{"formula": "Sc3NiZn2", "sg": "#123", "xc": "SevenNet-l3i5 (machine-learned potential)", "cell volume per atom [Å^3/atom]": 17.8}
{"formula": "B19 MoRh", "sg": "Pmma", "xc": "DFT-HSE06", "remark": "doubtful: it includes the strain energy of another functional's geometry", "formation energy [eV per atom]": -0.22}
{"formula": "H2CuSeO5", "sg": "#2", "case": "neutral interstitial F, 36-atom cell, from the pure elements", "xc": "DFT-HSE06", "remark": "doubtful: it includes the strain energy of another functional's geometry", "formation energy E_f [eV]": 1.26}
{"formula": "HfSnPtS6", "sg": "#149", "case": "2D slab, 2 layers", "xc": "HISS", "calculated band gap E_g [eV]": 2.78}